First-principles data

reactant complex of the gas-phase reaction Hf(CH3)2Cp2 + Si(OH)(OSiH3)3 → Hf(OSi(OSiH3)3)(CH3)2Cp + CpH, singlet; second reactant: a molecular model of a lone silanol; surface modeled: silica by r2SCAN-D4//ωB97X-D3(BJ) (remark: not checked against measurements) -> enthalpy at 298 K relative to the separated reactants -29.1 kJ/mol